crystal & symmetry & case & functional & result \\
\hline
CaInAlO4 & R3m & - & DFT-PBEsol & lattice parameter a 3.376 Å; c lattice constant 26.59 Å; ρ_calc 4.668 g/cm^3; average nearest-neighbor distance ⟨d_NN⟩ 2.001 Å; shortest interatomic distance d_min 1.827 Å \\
CsRbSiBrI5(010) & Imm2 & film 15.9 angstroms in thickness & DFT-PBEsol & theoretical smallest direct gap 0.302 eV \\